Neutral antisite Al on the As sublattice (AlAs) (site 3 of 5) in ordered AlP$_{0.375}$As$_{0.625}$ (Pm) (32 atoms per supercell) was studied in HSE06, where its theoretical occupied-unoccupied gap equals 0.000 eV.
Within PBEsol, the (001) facet of CuAuSn (I4/mmm) (6.4 Å thin film) is found to have a mean nearest-neighbour (NN) spacing of 2.718 Å, a film thickness (nucleus to nucleus) of 3.985 Å and a shortest interatomic distance of 2.651 Å.